With ωB97M-V/SMD//B3LYP-D4, we obtain for the wet-etch reaction in which HF in water breaks the Si-Si bond of silicon modeled as a Si(SiH3)F2-SiH3 cluster (associative pathway, 4 additional explicit waters, etchant concentration 1 mol/L) (remark: this method missed its lab check) a Gibbs energy barrier at 25 °C (largest rise from the reactants or any minimum reached first) of 64.0 kJ/mol, a log10 of the Eyring rate per bond in s⁻¹ (25 °C, 1 mol/L of etchant) of 1.6 and a log10 of the second-order Eyring rate constant per bond in L mol⁻¹ s⁻¹ (25 °C, dilute limit) of 1.6. Calculations on the aqueous cleavage of the Si-O bond of SiF3-OSiH3 (a cluster model of SiO2) by water (3 further explicit waters, in pure water, an alternative to the lowest path found, associative path) with r2SCAN-D4/SMD//B3LYP-D4 (remark: this method missed its lab check) yield a Gibbs energy barrier at 25 °C (largest rise from the reactants or any minimum reached first) of 30.5 kJ/mol. With r2SCAN-D4/SMD//B3LYP-D4, we obtain for aqueous Si–N cleavage of the Si(NHSiH3)2(OH)-NHSiH3 cluster model of SiN_x with water as the reactant and NH3 as the promoter (associative pathway, 3 additional explicit waters, etchant concentration 1 mol/L) (remark: this method missed its lab check; ωB97M-V's Si-N barriers are far below those from measured etch rates) a Gibbs energy barrier at 25 °C (largest rise from the reactants or any minimum reached first) of 56.3 kJ/mol and a log10 of the Eyring rate per bond in s⁻¹ (25 °C, 1 mol/L of etchant) of 2.9. Calculations on Si-Ge bond breaking by HF(aq) in SiGe modeled as a SiH2(OH)-GeH3 cluster (associative pathway, 3 additional explicit waters, etchant concentration 1 mol/L) with ωB97M-V/SMD//B3LYP-D4 (remark: this method missed its lab check; ωB97M-V's barriers for Ge and SiGe are far above those from measured etch rates) yield a Gibbs energy barrier at 25 °C (largest rise from the reactants or any minimum reached first) of 59.9 kJ/mol, a log10 of the Eyring rate per bond in s⁻¹ (25 °C, 1 mol/L of etchant) of 2.3 and a log10 of the second-order Eyring rate constant per bond in L mol⁻¹ s⁻¹ (25 °C, dilute limit) of 2.3. With PBE0-D3(BJ)/SMD//B3LYP-D4, we obtain for Si–C bond scission by water in the low-k SiOCH cluster model SiF3–CH3 under aqueous conditions (associative pathway in pure water, 3 extra explicit H2O) (remark: this method missed its lab check) a Gibbs energy barrier at 25 °C (largest rise from the reactants or any minimum reached first) of 147.9 kJ/mol and a log10 of the Eyring rate per bond in s⁻¹ (25 °C, in pure water) of -13.1. Calculations on the Si(GeH3)(SiH3)(OH)-SiH3/F⁻ etch reaction (SiGe cluster model, Si-Si bond breaking, aqueous) (plus 3 explicit H2O, etchant conc. 1 M, proceeding associatively on a path other than the lowest found) with r2SCAN-D4/SMD//B3LYP-D4 (remark: this method missed its lab check) yield a Gibbs energy barrier at 25 °C (largest rise from the reactants or any minimum reached first) of 74.4 kJ/mol. With LC-ωPBE-D3(BJ)/SMD//B3LYP-D4, we obtain for the aqueous cleavage of the Ta-N bond of TaO(OH)2-NHTaO(OH)2 (a cluster model of the oxidised surface of a nitride of Ta) by H3PO4 (3 further explicit waters, etchant at 1 mol/L, a path on which the metal first binds the new group) (remark: this method missed its lab check; the metal has fewer neighbors than in many solids, so may react far more easily than its film; the metal may hold too few waters; ωB97M-V's barriers on metals are below measured ones; forms with a further bridge, which can be much lower, were left out) a Gibbs energy barrier at 25 °C (largest rise from the reactants or any minimum reached first, even off the path) of 74.1 kJ/mol and a log10 of the Eyring rate per bond in s⁻¹ (25 °C, 1 mol/L of etchant) of -0.2. With ωB97M-V/C-PCM//B3LYP-D4, we obtain for Si-O bond breaking by H3PO4(aq) in SiO2 modeled as a Si(OH)3-OSi(OH)3 cluster (second alternative to the lowest reaction path found, via an associative mechanism, 3 extra explicit waters, c(etchant) = 1 mol/L) (remark: this method missed its lab check) a Gibbs energy barrier at 25 °C (largest rise from the reactants or any minimum reached first) of 73.0 kJ/mol. Calculations on the aqueous cleavage of the Si-Si bond of Si(GeH3)(SiH3)(OH)-SiH3 (a cluster model of SiGe) by OH⁻ (3 further explicit waters, etchant at 1 mol/L, associative path) with PBE0-D3(BJ)/SMD//B3LYP-D4 (remark: this method missed its lab check) yield a Gibbs energy barrier at 25 °C (largest rise from the reactants or any minimum reached first) of 61.8 kJ/mol and a log10 of the Eyring rate per bond in s⁻¹ (25 °C, 1 mol/L of etchant) of 2.0. With ωB97M-V/C-PCM//B3LYP-D4, we obtain for the aqueous oxidation of the Ge-Ge bond of GeH2(GeH3)-GeH3 (a cluster model of germanium) by Cl2 (3 further explicit waters, etchant at 1 mol/L, one-step oxidation) (remark: this method missed its lab check; ωB97M-V's barriers for Ge and SiGe are far above those from measured etch rates) a Gibbs energy barrier at 25 °C (largest rise from the reactants or any minimum reached first) of 131.9 kJ/mol and a log10 of the Eyring rate per bond in s⁻¹ (25 °C, 1 mol/L of etchant) of -10.3. With ωB97M-V/SMD//B3LYP-D4, we obtain for the aqueous cleavage of the B-O bond of [B(OH)2F-OSiH3]⁻ (a cluster model of borosilicate glass) by water (3 further explicit waters, in pure water, dissociative path) (remark: this method missed its lab check) a Gibbs energy barrier at 25 °C (largest rise from the reactants or any minimum reached first) of 64.5 kJ/mol and a log10 of the Eyring rate per bond in s⁻¹ (25 °C, in pure water) of 1.5. Calculations on Si-H bond cleavage in SiH(SiH3)2-H (Si cluster model) by aqueous HF (associative pathway, 3 additional explicit waters, etchant concentration 1 mol/L) with PBE0-D3(BJ)/SMD//B3LYP-D4 (remark: this method missed its lab check) yield a Gibbs energy barrier at 25 °C (largest rise from the reactants or any minimum reached first) of 84.2 kJ/mol and a log10 of the Eyring rate per bond in s⁻¹ (25 °C, 1 mol/L of etchant) of -2.0. With LC-ωPBE-D3(BJ)/SMD//B3LYP-D4, we obtain for the aqueous cleavage of the Si-H bond of Si(SiH3)3-H (a cluster model of silicon) by F⁻ with NH4⁺ (microsolvated by 3 additional H2O, c(preassociated etchant) = 1 mol/L, associative path) (remark: this method missed its lab check) a Gibbs energy barrier at 25 °C (largest rise from the reactants or any minimum reached first) of 106.0 kJ/mol and a log10 of the Eyring rate per bond in s⁻¹ (25 °C, 1 mol/L of preassociated etchant) of -5.8. Calculations on aqueous Si–N bond cleavage by HF and H3O⁺ at a SiF-NH corner site of the Si4(NH)6 cage model of silicon nitride (other corners H-terminated) (associative alternative to the most favorable pathway found, 1 M etchant as a preformed complex, 3 added explicit waters) with ωB97M-V/C-PCM//B3LYP-D4 (remark: this method missed its lab check; ωB97M-V's Si-N barriers are far below those from measured etch rates) yield a Gibbs energy barrier at 25 °C (largest rise from the reactants or any minimum reached first) of 25.1 kJ/mol. Calculations on the aqueous cleavage of the Si-O bond of SiH(OH)2-OSiH3 (a cluster model of hydrogen silsesquioxane) by acid hydrolysis with H3O⁺ (associative pathway, 3 additional explicit waters, etchant concentration 1 mol/L) with PBE0-D3(BJ)/SMD//B3LYP-D4 (remark: this method missed its lab check; probably too high, as the hydronium must stay beside the bond) yield a Gibbs energy barrier at 25 °C (largest rise from the reactants or any minimum reached first) of 84.1 kJ/mol and a log10 of the Eyring rate per bond in s⁻¹ (25 °C, 1 mol/L of etchant) of -1.9. Calculations on the oxidative reaction of H2SO5 with the Si–H bond of the silicon model cluster Si(SiH3)3–H in aqueous medium (3 extra explicit H2O, preassociated etchant at 1 mol/L, concerted oxidation) with ωB97M-V/C-PCM//B3LYP-D4 (remark: this method missed its lab check; B3LYP-D4 and ωB97M-V disagree, so the saddle may be misplaced; probably too high, as this functional overestimates saddles with a long O-O bond) yield a Gibbs energy barrier at 25 °C (largest rise from the reactants or any minimum reached first) of 148.9 kJ/mol and a log10 of the Eyring rate per bond in s⁻¹ (25 °C, 1 mol/L of preassociated etchant) of -13.3. Calculations on the aqueous cleavage of the P-O bond of PO(OH)2-OSi(OH)3 (a cluster model of phosphosilicate glass) by HF with H3O⁺ (3 further explicit waters, etchant at 1 mol/L, its parts already together, associative path) with ωB97M-V/C-PCM//B3LYP-D4 (remark: this method missed its lab check) yield a Gibbs energy barrier at 25 °C (largest rise from the reactants or any minimum reached first) of 99.7 kJ/mol and a log10 of the Eyring rate per bond in s⁻¹ (25 °C, 1 mol/L of preassociated etchant) of -4.7. With PBE0-D3(BJ)/SMD//B3LYP-D4, we obtain for Si–O bond cleavage by aqueous OH⁻ at Si(OH)2-O in the Si(OH)2O(SiH2O) ring (a cluster model of strained SiO2) (plus 3 explicit H2O, etchant conc. 1 M, proceeding associatively on a path other than the lowest found) (remark: this method missed its lab check) a Gibbs energy barrier at 25 °C (largest rise from the reactants or any minimum reached first) of 43.8 kJ/mol. Calculations on the aqueous oxidation of the Si-Ge bond of Si(GeH3)(OH)2-GeH3 (a cluster model of SiGe) by peracetic acid with HF (3 further explicit waters, etchant at 1 mol/L, its parts already together, multistep oxidation) with r2SCAN-D4/SMD//B3LYP-D4 (remark: this method missed its lab check; ωB97M-V's barriers for Ge and SiGe are far above those from measured etch rates) yield a Gibbs energy barrier at 25 °C (largest rise from the reactants or any minimum reached first) of 58.3 kJ/mol and a log10 of the Eyring rate per bond in s⁻¹ (25 °C, 1 mol/L of preassociated etchant) of 2.6. With r2SCAN-D4/SMD//B3LYP-D4, we obtain for Si-N bond breaking by 2 HF (aqueous, Si3N4 cluster model SiF3-NHSiH3) (microsolvated by 3 additional H2O, c(preassociated etchant) = 1 mol/L, associative path) (remark: this method missed its lab check; rough, as its top isn't a saddle; ωB97M-V's Si-N barriers are far below those from measured etch rates) a Gibbs energy barrier at 25 °C (largest rise from the reactants or any minimum reached first) of 41.6 kJ/mol and a log10 of the Eyring rate per bond in s⁻¹ (25 °C, 1 mol/L of preassociated etchant) of 5.5. Calculations on aqueous-phase silicon–nitrogen bond scission by HF in silicon oxynitride modeled as the Si(OSiH3)2(NH2)-NHSiH3 cluster (second alternative to the lowest reaction path found, via an associative mechanism, 3 extra explicit waters, c(etchant) = 1 mol/L) with r2SCAN-D4/SMD//B3LYP-D4 (remark: this method missed its lab check; ωB97M-V's Si-N barriers are far below those from measured etch rates) yield a Gibbs energy barrier at 25 °C (largest rise from the reactants or any minimum reached first) of 71.5 kJ/mol. Calculations on aqueous-phase Si–N bond scission by HF + H3O⁺ in the SiCN model cluster Si(CH3)3-NHSiH3 (3 more waters included explicitly, 1 mol dm⁻³ etchant with its components already associated, proceeds directly with no adduct) with ωB97M-V/SMD//B3LYP-D4 (remark: this method missed its lab check; ωB97M-V's Si-N barriers are far below those from measured etch rates) yield a Gibbs energy barrier at 25 °C (largest rise from the reactants or any minimum reached first) of 27.2 kJ/mol and a log10 of the Eyring rate per bond in s⁻¹ (25 °C, 1 mol/L of preassociated etchant) of 8.0. Calculations on the aqueous cleavage of the Zn-O bond of Zn(OH)(H2O)2-OGa(OH)2(H2O) (a cluster model of an oxide of In, Ga, Zn or Sn, such as IGZO or ITO) by H2O2 (keeping its O-O bond) (3 additional explicit waters, etchant concentration 1 mol/L, via initial coordination of the entering group to the metal) with PBE0-D3(BJ)/SMD//B3LYP-D4 (remark: this method missed its lab check; the metal has fewer neighbors than in many solids, so may react far more easily than its film; the metal may hold too few waters; ωB97M-V's barriers on metals are below measured ones; forms with a further bridge, which can be much lower, were left out) yield a Gibbs energy barrier at 25 °C (largest rise from the reactants or any minimum reached first) of 17.1 kJ/mol and a log10 of the Eyring rate per bond in s⁻¹ (25 °C, 1 mol/L of etchant) of 9.8. With r2SCAN-D4/SMD//B3LYP-D4, we obtain for the aqueous cleavage of the Hf-O bond of Hf(OH)3-OZr(OH)3 (a cluster model of doped or mixed HfO2) by H3PO4 (+3 explicit H₂O, c(etchant) = 1 mol/L, metal first coordinates the entering group, alternative to the most favorable path found) (remark: this method missed its lab check; the metal has fewer neighbors than in many solids, so may react far more easily than its film; the metal may hold too few waters; ωB97M-V's barriers on metals are below measured ones; forms with a further bridge, which can be much lower, were left out) a Gibbs energy barrier at 25 °C (largest rise from the reactants or any minimum reached first) of 80.2 kJ/mol. Calculations on the aqueous cleavage of the Al-O bond of [Al(OH)3-OSi(OH)3]⁻ (a cluster model of a silicate of Al) by water (pure-water hydrolysis, 3 explicit water molecules added) with PBE0-D3(BJ)/SMD//B3LYP-D4 (remark: this method missed its lab check; the metal has fewer neighbors than in many solids, so may react far more easily than its film; the metal may hold too few waters; ωB97M-V's barriers on metals are below measured ones; forms with a further bridge, which can be much lower, were left out) yield a Gibbs energy barrier at 25 °C (largest rise from the reactants or any minimum reached first) of 66.7 kJ/mol and a log10 of the Eyring rate per bond in s⁻¹ (25 °C, in pure water) of 1.1. Calculations on the aqueous cleavage of the Si-F bond of Si(OSiH3)(OH)2-F (a cluster model of fluorinated SiO2) by water (helped by HF) (3 further explicit waters, etchant at 1 mol/L, an alternative to the lowest path found, associative path) with ωB97M-V/C-PCM//B3LYP-D4 (remark: this method missed its lab check) yield a Gibbs energy barrier at 25 °C (largest rise from the reactants or any minimum reached first) of 92.0 kJ/mol. Calculations on the aqueous cleavage of the Si-O bond of Si(OPO(OH)2)(OSiH3)2-OSiH3 (a cluster model of SiO2) by water (associative pathway in pure water, 3 extra explicit H2O) with r2SCAN-D4/SMD//B3LYP-D4 (remark: this method missed its lab check) yield a Gibbs energy barrier at 25 °C (largest rise from the reactants or any minimum reached first) of 68.9 kJ/mol and a log10 of the Eyring rate per bond in s⁻¹ (25 °C, in pure water) of 0.7. Calculations on Si–O bond cleavage in Si(OH)F2-OSiH3 (a cluster model of SiO2) by OH⁻ in aqueous solution (associative pathway, 3 additional explicit waters, etchant concentration 1 mol/L) with r2SCAN-D4/SMD//B3LYP-D4 (remark: this method missed its lab check) yield a Gibbs energy barrier at 25 °C (largest rise from the reactants or any minimum reached first) of 50.8 kJ/mol and a log10 of the Eyring rate per bond in s⁻¹ (25 °C, 1 mol/L of etchant) of 3.9. With LC-ωPBE-D3(BJ)/SMD//B3LYP-D4, we obtain for the aqueous cleavage of the In-Sb bond of InCl2(H2O)-SbH2 (a cluster model of InSb) by water (3 further explicit waters, in pure water, hydrolysis) (remark: this method missed its lab check; the metal has fewer neighbors than in many solids, so may react far more easily than its film; the metal may hold too few waters; ωB97M-V's barriers on metals are below measured ones) a Gibbs energy barrier at 25 °C (largest rise from the reactants or any minimum reached first) of 100.7 kJ/mol and a log10 of the Eyring rate per bond in s⁻¹ (25 °C, in pure water) of -4.9. With ωB97M-V/SMD//B3LYP-D4, we obtain for the aqueous cleavage of the Nb-O bond of NbO(OH)2-ONbO(OH)2 (a cluster model of Nb2O5) by H2O2 (keeping its O-O bond) (3 further explicit waters, etchant at 1 mol/L, a path on which the metal first binds the new group) (remark: this method missed its lab check; the metal has fewer neighbors than in many solids, so may react far more easily than its film; the metal may hold too few waters; ωB97M-V's barriers on metals are below measured ones; forms with a further bridge, which can be much lower, were left out) a Gibbs energy barrier at 25 °C (largest rise from the reactants or any minimum reached first) of 8.4 kJ/mol and a log10 of the Eyring rate per bond in s⁻¹ (25 °C, 1 mol/L of etchant) of 11.3. With ωB97M-V/C-PCM//B3LYP-D4, we obtain for the aqueous oxidation of the Si-H bond of Si(SiH3)3-H (a cluster model of silicon) by peracetic acid with HF (3 extra explicit H2O, preassociated etchant at 1 mol/L, concerted oxidation) (remark: this method missed its lab check; B3LYP-D4 and ωB97M-V disagree, so the saddle may be misplaced; probably too high, as this functional overestimates saddles with a long O-O bond) a Gibbs energy barrier at 25 °C (largest rise from the reactants or any minimum reached first) of 147.6 kJ/mol and a log10 of the Eyring rate per bond in s⁻¹ (25 °C, 1 mol/L of preassociated etchant) of -13.1. Calculations on HF-induced Ge-H cleavage in GeH(GeH3)2-H (Ge cluster model, aqueous) (direct mechanism with no adduct intermediate, 3 additional explicit waters, etchant concentration 1 mol/L) with ωB97M-V/SMD//B3LYP-D4 (remark: this method missed its lab check; ωB97M-V's barriers for Ge and SiGe are far above those from measured etch rates) yield a Gibbs energy barrier at 25 °C (largest rise from the reactants or any minimum reached first) of 145.4 kJ/mol, a log10 of the Eyring rate per bond in s⁻¹ (25 °C, 1 mol/L of etchant) of -12.7 and a log10 of the second-order Eyring rate constant per bond in L mol⁻¹ s⁻¹ (25 °C, dilute limit) of -12.7.